Computed values

formula & system & theory & remark & result \\
\hline
antipolar orthorhombic (Pbca) Hf0.5Zr0.5O2 with Sc on 12.5% of the cation sites and Mo on 6.25% of the cation sites & stress-free, one quasi-random Hf13Zr13Sc4Mo2O64 cell & r2SCAN+rVV10 & - & mean Bader charge of Sc 2.14 e; mean Bader charge of Hf 2.73 e; mean Bader charge of Zr 2.69 e; mean Bader charge of Mo 2.84 e; mean Bader charge of O -1.32 e \\
Hf$_{0.5}$Zr$_{0.5}$O$_2$ in the tetragonal P42/nmc structure with Sc replacing 6.25% of the cations and Cl replacing 3.12% of the anions & fully relaxed, single Hf$_{15}$Zr$_{15}$Sc$_2$O$_{62}$Cl$_2$ SQS & r2SCAN+rVV10 & the tetragonal cell is distorted, and is tetragonal only on average & mean Bader charge of Sc 2.09 e; mean Bader charge of Hf 2.72 e; mean Bader charge of Zr 2.69 e; mean Bader charge of O -1.35 e; mean Bader charge of Cl -0.70 e \\
vacancy-compensated Sc-doped Pca2₁ HfO$_2$, Sc on 12.5% of cation sites and vacancies on 3.12% of O sites & Hf$_{28}$Sc$_4$O$_{62}$ SQS supercell, one configuration, matched to the polar phase's (001) plane at +2% biaxial strain, own lowest-energy orientation & r2SCAN+rVV10 & - & mean Bader charge of Sc 2.12 e; mean Bader charge of Hf 2.73 e; mean Bader charge of O -1.37 e \\
polar orthorhombic (Pca21) HfO2 with Sc on 3.12% of the cation sites and V on 3.12% of the cation sites & stress-free, one quasi-random Hf30ScVO64 cell & r2SCAN+rVV10 & - & mean Bader charge of Sc 2.13 e; mean Bader charge of Hf 2.73 e; mean Bader charge of V 2.36 e; mean Bader charge of O -1.35 e \\
Pbcn-phase HfO$_2$ with Sc and P substituting 6.25% and 6.25% of the cations, respectively & fully relaxed, single Hf$_{28}$Sc$_2$P$_2$O$_{64}$ SQS & r2SCAN+rVV10 & - & mean Bader charge of Sc 2.14 e; mean Bader charge of Hf 2.73 e; mean Bader charge of P 3.70 e; mean Bader charge of O -1.38 e \\